First-principles data

Task: estimate the PBEsol result for HfZrO4 (P21/m).
Answer: volume per atom 11.5 A^3/atom

Q: What does PBEsol give for La<sub>2</sub>PtAu (#160)?
A: The ρ(300 K) is 33.4 uOhm cm.

Task: estimate the PBEsol+DMFT result for L12 titanium trialuminide.
Answer: largest paramagnetic-state d-shell local moment at long times 0.169 Bohr magnetons, maximum instantaneous local moment of a d shell 1.656 Bohr magnetons and m*/m<sub>band</sub> 1.126

Task: estimate the B1WC result for MgCuZn<sub>2</sub>O<sub>4</sub> (#25).
Answer: largest local spin magnetic moment μ<sub>spin</sub> 0.664 Bohr magnetons

Q: What does PBEsol give for AgHgInSe<sub>3</sub> (#8)?
A: The calculated energy gap is 0.00 eV.

Q: What does PBEsol give for Sr<sub>2</sub>CN<sub>2</sub>F<sub>2</sub> (#164) ([1-100] axis strained by +1%, remaining dimensions unchanged) (remark: without LO-TO splitting)?
A: The highest Γ-point phonon frequency is 2094 cm⁻¹.

Task: estimate the PBEsol result for Sn9Si (R3m) (+3% biaxial strain in the (0001) plane, other dimensions held).
Answer: lowest zone-centre optic mode frequency (negative when imaginary) 26.23 cm⁻¹

Task: estimate the PBEsol result for ordered MgCuAs<sub>0.25</sub>P<sub>0.75</sub> (#107).
Answer: compression modulus 95 GPa